Computed values

1. TlNb(AsO₄)₂ (space group No. 164): DFT (r2SCAN) electron occupation of the 4s subshell per arsenic atom 0.5, arsenic 4s band centre (filled states only, valence band top at zero) -8.85 eV, electron occupation of the 4p subshell per arsenic atom 1.2, arsenic 4p band centre (filled states only, valence band top at zero) -4.92 eV, electron occupation of the 2p subshell per oxygen atom 4.9, oxygen 2p band centre (filled states only, valence band top at zero) -2.65 eV
2. LaNbO₃(TeO₃) (space group No. 2): DFT (r2SCAN) effective mass of electrons 5.80 m0